Simulation summary

[DFT-r2SCAN] Rb₂TcF₆ in P3̄m1, neutral Li in an interstitial position, 27-atom cell (remark: doubtful: the average over energy may be far from the value at the Fermi level itself, and can even change the other way): DOS near E_F (about ±0.4 eV) = 0.896 states/eV per atom